DFT results

1. Ag2Cu in Fmmm, (001) face, 16.4 Å film: HSE06 hybrid DFT (remark: doubtful) workfunction 4.12 eV
2. LaLu3Cr4C2Si4 in Amm2: PET-OMat-S (machine-learned potential) ΔHf -0.50 eV per atom
3. TaMn2S6 in C2/m, neutral interstitial H, 27-atom cell: r²SCAN+rVV10 maximum change in position of a host atom 0.369 Å
4. TiCr3Te8 in R-3m, nanosheet, 2 layers: rev-vdW-DF2 net magnetic moment μ 0.61 μB per atom
5. Ti2WNi in P4/mmm, (110) face, 6.6 Å film: r²SCAN+rVV10 workfunction 4.57 eV
6. GeS, N replacing S in a sheet, 3.7% N: r2SCAN meta-GGA (remark: doubtful: a missing or small moment may come from starting with too little spin, or none) calculated largest Eg near the Fermi energy 2.218 eV, calculated gap between the highest occupied and lowest unoccupied levels 0.000 eV
7. ordered W0.5Mo0.5CuAl4 in P312, Zn replacing Al (next to 6 Al, 3 Cu and 3 W), 1 in 24: HSE06 hybrid DFT substitution energy E_sub 0.48 eV
8. Co2AgAl in P-6m2: DFT (PBEsol) bulk modulus B 140 GPa
9. purple plague (AuAl2) in Fm-3m: HSE06 hybrid DFT N(E) within ~0.4 eV of EF 0.265 states/eV per atom
10. Sc5AlN6 in Cmmm, neutral interstitial Li, 24-atom cell: r2SCAN meta-GGA maximum change in position of a host atom 0.444 Å
11. tetragonal YNbO4 in I41/a, Re substituting for Nb, 1 in 8: DD-RSH-CAM calculated gap between the highest occupied and lowest unoccupied levels 4.151 eV, net magnetic moment of the simulation cell (spin only) 2 Bohr magnetons, maximum site-projected spin moment 1.063 Bohr magnetons
12. KZrSe2F in P21/m, (010) face, 7.7 Å film: r²SCAN+SOC electron affinity 3.26 eV
13. anti-bixbyite Zn3N2, In replacing Zn, 1 in 24: r2SCAN meta-GGA unit-cell edge length a 9.793 Å, ⟨d⟩ from the doped site to its 4 NNs 2.188 Å, atomic volume change ΔΩ/Ω0 2.396 %
14. UCu2Si2 in P4/nmm, neutral Cu vacancy defect (4-fold site), 30-atom cell, from the pure elements: MACE-MPA-0 (machine-learned potential) formation energy 1.27 eV
15. ZrZn3 in P63/mmc, (0001) face, 4.3 Å film: r²SCAN+SOC (remark: doubtful) N(E) within ~0.2 eV of EF 0.744 states/eV per atom
16. gamma-Ag2WO4: SCAN+rVV10 ΔHf -1.38 eV per atom; vs experiment: Ag2WO4 (phase not stated): formation enthalpy = -221.2 kcal/mol (298 K)